Simulation summary

Compound; Case; Method; Remark; Result
adsorbate-free Ta(110); "surface Ta atom (bonded to 10 Ta, and to N of the adsorbate; 0.1 Å above the adsorbate-free surface's top heavy atom; one of 2 alike) beside the adsorbed product of the step N2H4 → NHNH2* + H* (N2H4 dissociates at a bond to H), coverage 0.81 per nm²"; PBEsol ΔSCF on r2SCAN+rVV10 geometries; the product may have lower forms; "Ta 4f7/2 core-level binding energy (CLBE, Fermi-level reference, aligned to one measured peak) 21.98 eV; binding energy offset of the tantalum 4f7/2 photoemission peak from the substrate's own peak 0.42 eV"
clean, distorted cubic TaN(100) surface; "surface Ta atom (bonded to 5 N, and to N of the adsorbate; 0.5 Å below the adsorbate-free surface's top heavy atom; one of 3 alike) beside intact adsorbed benzotriazole, coverage 0.65 per nm²"; RPBE ΔSCF on r2SCAN+rVV10 geometries; "its lab check passed, but had no case like this; the thin slab distorts; the surface is metastable, as it has a lower form; the slab is probably too thin, so it may be 0.4 eV off; its calibration, in a metal, may not carry over"; Ta 4f7/2 core-level binding energy (CLBE, Fermi-level reference, aligned to one measured peak) 23.78 eV